Computed values

Calculations on 2H-WS₂ in P6₃/mmc, No. 194 (strained +1.12% in shear between [112̄0] and [0001]) with BEEF-vdW yield a theoretical smallest direct gap of 1.776 eV. As measured, unstrained WS2 (P63/mmc) has a smallest direct gap of 2.0 eV (300 K, A exciton transition energy, exciton binding not added).